First-principles data

| compound | system | functional | remark | result |
|---|---|---|---|---|
| Cu(111) with adsorbed CH₃C(N)NC(CH₂)CO | - | rev-vdW-DF2 | this method missed its lab check | E_form using CH₄, H₂O, NH₃ and H₂ gases as references 8.24 eV |
| vacant O site near the boundary between non-crystalline SiO₂ and non-crystalline InGaZnO₄ (model 2) | 5.2 Å from interface 1 in a-InGaZnO₄, coordinated by 1 Ga, 1 In and 2 Zn, EF at the a-InGaZnO₄ VBM, chemical potential referenced to O₂ molecules | r2SCAN | one site in one model; a nearby site is lower; a lower state of another sort isn't counted; not converged with the cell's size; a lower structure may be missing; not checked against measurements | formation energy of the defect with charge q = +2 0.44 eV |
| CN adsorbed on the Ir(111) surface with 6.8 preadsorbed CN per nm² | lateral cell area: 1.03 nm² | rev-vdW-DF2 | this method missed its lab check on clean surfaces; the layer rearranges into a higher form than its reference, and a lower one may exist | energy of formation from CH₄(g), NH₃(g) and H₂(g) 3.28 eV; change in adsorption energy relative to the clean surface (positive = weaker binding) 0.88 eV |
| CH₂C adsorbate on Al-terminated γ-TiAl (110) | - | optB88-vdW//rev-vdW-DF2 | the same calculation in rev-vdW-DF2 missed its lab check | ΔE_form (ref. CH₄(g) and H₂(g)) 1.98 eV |
| single H2O inserted into amorphous In-Ga-Zn oxide (5:1:3 cation ratio) as an intact molecule or an OH pair | at a site beside a void where it rests at charge 0 as two hydroxyls, with O bonded to In at 2.11 Å, Zn at 2.12 Å, In at 2.28 Å, and O bonded to Zn at 2.13 Å, In at 2.28 Å, Zn at 2.37 Å, Zn at 2.50 Å, Fermi level at the conduction band minimum, against water vapour | HSE06 | a learned potential made the glass; not checked against measurements, and a related check on crystals missed; without dispersion; one site in one model | formation energy at charge 0 -1.40 eV |
| atomic H adsorbed on Mo(110) precovered with 2.7 N(CH3)2 per nm² | 1.12 nm² cell | rev-vdW-DF2 | this method missed its lab check on clean surfaces | ΔE_form, H₂(g) reference -0.75 eV; change in adsorption energy relative to the clean surface (positive = weaker binding) -0.05 eV |
| interstitial O in amorphous In-Zn oxide (In:Zn = 2:1) | at a site where it rests at charge 0 as a peroxide ion, with O bonded to In at 2.22 Å, In at 2.25 Å, and O bonded to In at 2.22 Å, In at 2.31 Å, Zn at 2.40 Å, Fermi level at the conduction band minimum, against ½O2 | r2SCAN | a learned potential made the glass; not checked against measurements, and a related check on crystals missed; one site in one model | formation energy at charge 0 0.47 eV; formation energy at charge -2 -0.22 eV |
| surface-bound CH₂C(CH₂)C(CH₂)CH₂ on aluminum-terminated RuAl(100) | - | r2SCAN+rVV10//rev-vdW-DF2 | the same calculation in rev-vdW-DF2 missed its lab check | ΔE_form (ref. CH₄(g) and H₂(g)) 5.24 eV |
| substitutional nitrogen impurity (N_O) in amorphous In-Ga-Zn-O of composition In:Ga:Zn = 3:1:1 | EF at CBM, vs. ½N₂ and ½O₂, original O-site coordination: 1 Ga (1.87 Å) + 3 In (2.18, 2.25, 2.30 Å) | HISS | a learned potential made the glass; not checked against measurements, and a related check on crystals missed; one site in one model | formation energy at charge +1 6.54 eV; formation energy at charge -1 3.75 eV |
| fluorine-on-oxygen substitutional defect in InGaZnO₄ (amorphous, 270 K/ps cooling) | fourfold oxygen site, bonds before substitution 1.88 and 1.91 Å to Ga, 2.09 Å to Zn and 2.28 Å to In, εF at the CBM, ½F₂ and ½O₂ as references | DD-PBE0 | a learned potential made the glass; not checked against measurements; one site in one model; may include the glass's own relaxation; the ion has left its site, so it's more like an interstitial near a neutral vacancy; includes a lasting rearrangement of the glass | formation energy at charge -1 0.28 eV |
| NH adsorbed on Si-terminated TiSi(210) (axes b < c < a) | - | RPBE//rev-vdW-DF2 | the same calculation in rev-vdW-DF2 missed its lab check | ΔE_form (ref. NH₃(g) and H₂(g)) -0.41 eV |
| CH3CH2CH adsorbed on Ru(10-11) | - | optB88-vdW//rev-vdW-DF2 | the same calculation in rev-vdW-DF2 missed its lab check; some starts fell apart, so it may be short-lived | ΔE_form (ref. CH₄(g) and H₂(g)) 1.30 eV |